Simulation summary

When WSnS₄ [P6̄m2, No. 187] is calculated with r²SCAN+D3(BJ) (remark: doubtful: the gap is so narrow that the bands may be crossed or inverted), the calculated E_g is 0.14 eV.
When PdNi₅Sn₂ [Pmm2, No. 25] (+2.25% shear deformation between [100] and [010]) is calculated with DFT-PBE, the calculated E_g is 0.00 eV.
Experiment gives CsGeI3 (phase not stated) a band gap of 1.6 eV (approximate value). We ran HSE06@PBE on CsGeI₃ [Pnma, No. 62] and found that its calculated E_g is 2.88 eV.
We ran GW (G₀W₀@PBE) on InGaS₂ [R3m, No. 160] and found that its calculated E_g is 1.87 eV.